## Si(100)-(2×1) with one OH and one H coadsorbed on each dimer in a non-alternating arrangement along the row, surface Si atom (bonded to H and 2 Si, and to C of the adsorbate; 1.4 Å below the adsorbate-free surface's top heavy atom) beside reacted C2H4 (inserted into a surface Si-Si bond), coverage 0.85 per nm²
PBEsol ΔSCF on r2SCAN+rVV10 geometries results
remark: other products may be lower
Si 2p3/2 core ionization energy (relative to the vacuum level of the surface with no adsorbate, calibrated using one experimental peak): 104.03 eV
Si 2p3/2 core-level shift with respect to the substrate line: 0.32 eV

## (0001) surface of β-Si$_{3}$N$_{4}$ with NH$_{2}$ and NH coverages of 6.0 and 6.0 nm⁻², Si atom (bonded to 3 Cl and Si, and to N of the surface) of intact adsorbed Si2Cl6, coverage 0.67 per nm²
PBEsol ΔSCF on r2SCAN+rVV10 geometries results
remark: its lab check passed, but had no case like this
Si 2p3/2 core ionization energy (relative to the vacuum level of the surface with no adsorbate, calibrated using one experimental peak): 106.43 eV
Si 2p3/2 core-level shift with respect to the substrate line: 1.88 eV

## surface of dried amorphous SiO$_{2}$, with exposed Si atoms under strain and 1.4 free OH per square nanometre, surface Si atom (bonded to 4 O, and to N of the adsorbate; 1.5 Å below the adsorbate-free surface's top heavy atom) beside intact adsorbed aniline, coverage 0.69 per nm²
PBEsol ΔSCF on r2SCAN+rVV10 geometries results
remark: its lab check passed, but had no case like this; one small patch, and a learned potential made the glass; the surface is metastable, as it has a lower form
Si 2p3/2 core ionization energy (relative to the vacuum level of the surface with no adsorbate, calibrated using one experimental peak): 108.98 eV
Si 2p3/2 core-level shift with respect to the substrate line: 0.41 eV

## TiSi$_{2}$(001) (Strukturbericht C54, clean surface), surface Si atom (bonded to 3 Si and 4 Ti, and to Ru of the adsorbate; 0.7 Å below the adsorbate-free surface's top heavy atom) beside intact adsorbed RuO4, coverage 0.64 per nm²
PBEsol ΔSCF on r2SCAN+rVV10 geometries results
remark: its lab check passed, but had no case like this; the thin slab distorts; the surface is metastable, as it has a lower form; partly dissociated, with a bond stretched by over 18%; at best metastable, as a reacted form is lower; a bond of the surface opens
Si 2p3/2 core-level binding energy relative to E$_{F}$ (calibrated against one experimental peak): 99.11 eV
Si 2p3/2 core-level shift with respect to the substrate line: -0.05 eV

## bare Pnma-NiSi(010) (shortest cell edge along b), surface Si atom (bonded to 4 Ni and Si, and to Cl of the adsorbate; 0.1 Å above the adsorbate-free surface's top heavy atom; one of 2 alike) beside intact adsorbed SnCl4, coverage 0.89 per nm²
RPBE ΔSCF on r2SCAN+rVV10 geometries results
remark: its lab check passed, but had no case like this; the thin slab distorts; the surface is metastable, as it has a lower form; partly dissociated, with a bond stretched by over 18%; at best metastable, as a reacted form is lower
Si 2p3/2 core-level binding energy relative to E$_{F}$ (calibrated against one experimental peak): 99.96 eV
Si 2p3/2 core-level shift with respect to the substrate line: 0.29 eV

## clean Si-Co-Si trilayer-terminated CoSi$_{2}$(111), surface Si atom (bonded to 3 Co and 2 Si, and to Cl and Ti of the adsorbate; level with the adsorbate-free surface's top heavy atom; one of 2 alike) beside intact adsorbed TiCl4, coverage 0.91 per nm²
PBEsol ΔSCF on r2SCAN+rVV10 geometries results
remark: its lab check passed, but had no case like this; at best metastable, as a reacted form is lower
Si 2p3/2 core-level binding energy relative to E$_{F}$ (calibrated against one experimental peak): 99.68 eV
Si 2p3/2 core-level shift with respect to the substrate line: 0.10 eV